Simulation summary

Compound; Symmetry; Method; Result
Zr6AlO; R-3; r2SCAN meta-GGA; "r2SCAN resistivity of a square wire of width 8 nm at room temperature, including any spin-orbit correction 87.3 μΩ-cm; τ_Drude (300 K, r2SCAN, SOC-corrected where applicable) 7.1 fs; Ziman resistivity ρ_e-ph at T = 77 K (r²SCAN plus SOC correction, if any) 16.91 μΩ-cm; plasma frequency (r2SCAN, with any SOC correction) 2.55 eV; (1/ρ)(dρ/dT) of the phonon-limited resistivity at room temperature in r2SCAN with any SOC correction 0.362 % per K; r2SCAN electrical resistivity anisotropy ratio (max/min, including any SOC correction) 1.79"
DyAlGe; Cmcm; r2SCAN meta-GGA; "r2SCAN resistivity of a square wire of width 8 nm at room temperature, including any spin-orbit correction 30.9 μΩ-cm; Drude relaxation time at room temperature 14.7 fs; Ziman resistivity ρ_e-ph at T = 77 K (r²SCAN plus SOC correction, if any) 2.82 μΩ-cm; unscreened plasma frequency ω_p from the r²SCAN functional 4.21 eV; (1/ρ)(dρ/dT) of the phonon-limited resistivity at room temperature in r2SCAN with any SOC correction 0.366 % per K; r2SCAN electrical resistivity anisotropy ratio (max/min, including any SOC correction) 1.95"